crystal, space group, case, method, remark, result
μ-Ni6Ta7(10-11) surface, -, 4.2 Å thick film, r2SCAN+rVV10, -, density of states within about 0.2 eV of the Fermi level 0.979 states/eV per atom
cubic Bi3Mg4, I-43d, "Ag incorporated on the Mg sublattice (Ag_Mg), 12.5% Ag substitution", DFT-PBEsol, -, density of states within about 0.4 eV of the Fermi level 0.488 states/eV per atom
tetragonal Al2NiTi, P4/mmm, "neutral Al vacancy (V_Al), supercell size: 32 atoms", hybrid DFT (HSE06), -, density of states within about 0.4 eV of the Fermi level 0.427 states/eV per atom
monoclinic TiWHf2O8, Pm, "N incorporated on the O sublattice (N_O) (site 6 of 8), site fraction 1/16", HISS, -, net spin moment of the cell 1 μB; largest spin moment on one atom 0.568 μB
tetragonal NiCoCaGe2, I-4m2, -, DFT-PBEsol, -, lattice constant a 3.954 Å; lattice constant c 10.14 Å
Sr4ZnIn, -, "(110) film, about 8 Å thick, with Cd for the outermost In", rMS-RPBEl, -, calculated band gap 0.00 eV
ZrTi7C4, Pm, "neutral Ti vacancy (site 3 of 5), 36-atom cell", hybrid DFT (HSE06), -, density of states within about 0.4 eV of the Fermi level 0.425 states/eV per atom
monoclinic Zn3Hg3S4Se2, Cm, "neutral interstitial Zn (Zn_i), 36-atom host supercell, chemical potentials taken from the elemental phases", hybrid DFT (HSE06), doubtful: it includes the strain energy of another functional's geometry, formation energy 1.55 eV
RbNaCuP, P21/m, "neutral Cu vacancy, 32-atom cell, from the pure elements", SevenNet-l3i5 (machine-learned potential), doubtful: it relaxed to a cell whose proportions differ from the given one's by over 8%, formation energy 0.66 eV
monoclinic Sc5S7, C2/m, "neutral S vacancy (V_S) (site 2 of 4), supercell size: 36 atoms", hybrid DFT (HSE06), -, density of states within about 0.4 eV of the Fermi level 0.201 states/eV per atom
monoclinic ScSb3Se4Te2, Cm, "two-dimensional structure, thickness 1 layer", DFT (r2SCAN), doubtful, electron affinity 4.72 eV
tetragonal FeTaTi2, P4/mmm, -, hybrid DFT (HSE06), -, density of states within about 0.4 eV of the Fermi level 0.567 states/eV per atom